Calculated properties

When KO6RbW2 in Fm-3m, #225 is calculated with LDA (VWN) (remark: doubtful: it includes the strain energy of another functional's geometry), the excess enthalpy over a mechanical mixture of Pm-3m KWO3 and Pm-3m RbWO3 is 2.055 meV/atom.